Calculated properties

HISS predicts that Co on La's site in hexagonal La2O3 (P-3m1) (net spin 4 μB at charge 0 and 3 μB at charge -1) (remark: the host also self-traps holes; such values missed their lab check) has a FWHM at 0 K of the luminescence from hole capture by a centre of charge -1 of 0.57 eV.
HSE06 predicts that a substitutional Rh impurity at the Ga site (Rh_Ga) in ZB gallium arsenide (net spin 1 μB at charge +1 and 2 μB at charge 0) (remark: the spin is unsure; such values missed their lab check) has a PL FWHM (0 K, electron capture, initial charge +1) of 0.11 eV and a FWHM at 0 K of the luminescence from hole capture by a centre of charge 0 of 0.11 eV.
r2SCAN gives P on C's site next to interstitial C in 4H-SiC (P63mc) (on the hexagonal site of C, net spin 1 μB at charge 0 and 0 μB at charge -1) (remark: such values missed their lab check) a FWHM at 0 K of the luminescence from hole capture by a centre of charge -1 of 0.40 eV.
r2SCAN predicts that a substitutional Ir impurity at the Al site (Ir_Al) in 2H-aluminum nitride (net spin 2 μB at charge -2 and 1 μB at charge -3, in a metastable form at charge -3) (remark: such values missed their lab check) has a FWHM at 0 K of the luminescence from hole capture by a centre of charge -3 of 0.44 eV.
HISS predicts that interstitial B in alpha-quartz SiO2 (P3221) (net spin 1 μB at charge +2 and 0 μB at charge +1, in a metastable form at charge +2) (remark: one charge is never the lowest (negative U); such values missed their lab check) has a PL FWHM (0 K, electron capture, initial charge +2) of 0.80 eV.
HSE06 predicts that the H–vacancy complex (H_i–v_O) in HZO (Pc) (on the O site with 2 Hf + 2 Zr neighbours at a mean 2.19 Å, net spin 0 μB at charge -1 and 1 μB at charge -2, in a metastable form at charge -2) (remark: the host also self-traps holes; such values missed their lab check) has a FWHM at 0 K of the luminescence from hole capture by a centre of charge -2 of 0.47 eV.
HSE06 predicts that Mo on Al's site in α-Al2O3 (R-3c) (net spin 2 μB at charge -1 and 1 μB at charge -2) (remark: such values missed their lab check) has a FWHM at 0 K of the luminescence from hole capture by a centre of charge -2 of 0.70 eV.
HISS predicts that a substitutional P impurity at the Ge site (P_Ge) in hexagonal germanium dioxide (net spin 1 μB at charge 0 and 0 μB at charge -1) (remark: one charge is never the lowest (negative U); such values missed their lab check) has a FWHM at 0 K of the luminescence from hole capture by a centre of charge -1 of 0.54 eV.
HISS predicts that a substitutional Mo impurity at the Ti site (Mo_Ti) in tetragonal strontium titanate (net spin 0 μB at charge +2 and 1 μB at charge +1) (remark: depends on the cell's size; may include a distortion of the host itself; such values missed their lab check) has a FWHM at 0 K of the luminescence from hole capture by a centre of charge +1 of 0.61 eV.
HSE06 predicts that the H–Nb complex (H_i–Nb_Hf) in baddeleyite-type hafnium oxide (net spin 1 μB at charge +1 and 0 μB at charge 0, in a metastable form at charge +1) (remark: a lower electronic state was found; one vibration describes it poorly; the host also self-traps holes; such values missed their lab check) has a FWHM at 0 K of the luminescence from hole capture by a centre of charge 0 of 0.53 eV.
DD-r²SCAN predicts that the vacancy–S complex (v_O–S_O) in β-gallium oxide (on the O site with 3 Ga neighbours at a mean 1.91 Å and the O site with 4 Ga neighbours at a mean 2.01 Å, net spin 1 μB at charge +3 and 0 μB at charge +2) (remark: one charge is never the lowest (negative U); the same atoms are lower as another defect; the pair isn't bound at some charges; such values missed their lab check) has a PL FWHM (0 K, electron capture, initial charge +3) of 0.62 eV.
HSE06 gives Al on Ge's site next to S on Ge's site in diamond-cubic Ge (Fd-3m) (net spin 0 μB at charge +1 and 1 μB at charge 0) (remark: depends on the cell's size; such values missed their lab check) a PL FWHM (0 K, electron capture, initial charge +1) of 0.05 eV and a FWHM at 0 K of the luminescence from hole capture by a centre of charge 0 of 0.06 eV.
HISS gives a substitutional Mo impurity at the In site (Mo_In) in zinc-blende indium phosphide (net spin 2 μB at charge +1 and 1 μB at charge 0) (remark: such values missed their lab check) a PL FWHM (0 K, electron capture, initial charge +1) of 0.12 eV and a FWHM at 0 K of the luminescence from hole capture by a centre of charge 0 of 0.12 eV.
DD-r²SCAN gives a substitutional Ti impurity at the Al site (Ti_Al) in rhombohedral perovskite lanthanum aluminate (net spin 0 μB at charge +1 and 1 μB at charge 0) (remark: such values missed their lab check) a PL FWHM (0 K, electron capture, initial charge +1) of 0.56 eV and a FWHM at 0 K of the luminescence from hole capture by a centre of charge 0 of 0.57 eV.
HISS gives the O–O complex (O_i–O_i) in beta-silicon nitride (P63/m) (net spin 0 μB at charge 0 and 1 μB at charge -1, in a metastable form at charge 0) (remark: such values missed their lab check) a PL FWHM (0 K, electron capture, initial charge 0) of 0.62 eV.
HISS gives a substitutional Zn impurity at the Y site (Zn_Y) in cubic yttrium oxide (Ia-3) (on the Y site with 6 O neighbours at a mean 2.28 Å, net spin 1 μB at charge -2 and 0 μB at charge -3) (remark: it has rearranged away from the named sites; one charge is never the lowest (negative U); the host also self-traps holes; such values missed their lab check) a FWHM at 0 K of the luminescence from hole capture by a centre of charge -3 of 0.53 eV.